Calculations on Na2LiMoO3F3 (space group R3) with DFT (LDA) (remark: doubtful: the cell and its end members may not have kept one structure) yield a Na3MoO3F3–Li3MoO3F3 mixing energy (R3 endmembers as reference) of 8.773 meV/atom.